Task: estimate the LDA result for SrHgPBr in Pmm2 (+1% uniaxial strain along [010]).
Answer: calculated E<sub>g</sub>^dir 0.720 eV

Q: What does LDA give for Cd<sub>2</sub>HgF<sub>6</sub> in Immm (-1% biaxial strain in the (100) plane)?
A: The longest Cd bond length in the first coordination shell is 2.317 Å and the strain along the (100) plane normal is 1.333 %.

Task: estimate the PBE result for TaRuN<sub>2</sub> in P-3m1.
Answer: C<sub>33</sub> 619.9 GPa, C<sub>44</sub> 138.7 GPa, Poisson's ratio ν<sub>H</sub> in the Hill approximation 0.319, polycrystalline longitudinal sound velocity 6.184 km/s, transverse elastic wave velocity in the polycrystal 3.187 km/s and Debye temperature Θ<sub>D</sub> from the average sound velocity 486.3 K

Task: estimate the r2SCAN result for ordered CdS<sub>0.6</sub>Se<sub>0.4</sub> in I-4m2.
Answer: bulk modulus 57 GPa